Calculated properties

Pd2TeSe (space group P-6m2)
functional: r2SCAN
remark: doubtful: it includes the strain energy of another functional's geometry
mixing enthalpy with respect to P63/mmc PdSe and P63/mmc PdTe: 8.768 meV per atom